cubic Sr₂PbZrO₆ (Fm3̄m) | r2SCAN (remark: doubtful) | direction-averaged hole mass mh (harmonic mean) 1.294 m0
trigonal Sn₃N₄ (P31c) | HSE06@PBE | calculated band gap 1.4 eV [expt.: Sn3N4 (γ, spinel, Fd-3m): band gap = 1.55 eV]
FeCoPtNi (Pmmm) | EAM (force field) | V/N 12 A^3/atom
Co3Pd (R-3m), -3% biaxial strain in the (0001) plane | LDA | calculated band gap 0.0 eV